Simulation summary

crystal	space group	functional	crystallographic density Dx [g cm⁻³]	energy relative to competing phases [meV atom⁻¹]	E_coh [eV per atom]	measured
rock-salt CdS	Fm-3m, cubic	r²SCAN	5.92	80	2.74	CdS (P63mc): density = 4.82 g/cm³ (300 K), cohesive energy = 2.85 eV per atom (Born-Haber cycle)